Simulation summary

| compound | space group | case | theory | result |
|---|---|---|---|---|
| chalcopyrite BeSiN2 | - | +1.6% strain applied along the [001] axis | PBEsol | harmonic mean of the directional hole effective masses 0.845 m_e; strain-induced change in total energy 2.021 meV atom⁻¹; stress along the uniaxial loading direction (positive for tension) 5.032 GPa |
| AgCu11Al4 | P-4m2 | biaxially strained by +1% in the (001) plane | PBE | length of lattice vector a 3.726 Å; cell length c 15.06 Å; density 7.263 g/cm3; mean nearest-neighbour distance 2.617 Å; shortest Cu–neighbor distance in the first coordination shell 2.610 Å; longest Cu bond length in the first coordination shell 2.750 Å |